We ran DFT (r2SCAN) on Hf3CuAl3Ge2 (P-62m) and found that its DOS at the Fermi level is 0.14 per eV per atom.
When La5BiTe5 (C2/m) is calculated with r2SCAN+rVV10, the DOS at the Fermi level is 0.38 per eV per atom.
We ran DFT (r2SCAN) on Sr3Pd6Sn2 (Im-3m) and found that its DOS at the Fermi level is 0.59 per eV per atom.
When ScIrIn (P-62m) is calculated with DFT (r2SCAN), the DOS at the Fermi level is 0.60 per eV per atom.